Crystal  Space group  Theory  Remark  Result
rhombohedral Hg2AsI  R3m, no. 160  PET-MAD-S 1.6 (machine-learned potential)  without LO-TO splitting  top zone-centre optical mode 198 cm^-1
monoclinic TiSi2O6  C2, no. 5  DFT-PBEsol  -  softest optical mode frequency at q = 0 (negative if unstable) 75.18 cm^-1; orientationally averaged electronic relative permittivity ε_r,∞ 2.885
rhombohedral Nb4Se3  R-3m, no. 166  GFN1-xTB (tight binding)  -  G_Hill 20.43 GPa; modulus of elasticity (Hill average) 53.66 GPa; elastic tensor component C11 68.04 GPa; elastic tensor component C12 22.80 GPa; elastic tensor component C13 42.48 GPa; elastic tensor component C33 102.9 GPa
trigonal TaW3Mo2N6  P3m1, no. 156  PET-OMat-S (machine-learned potential)  -  volume per atom 10.4 A^3/atom